Computed values

r²SCAN predicts that MnFeRhSi [F-43m, No. 216] (remark: doubtful: it includes the strain energy of another functional's geometry) has an enthalpy of mixing ΔH_mix from the Fm-3m end members MnFe2Si and MnRh2Si of 23.52 meV/atom.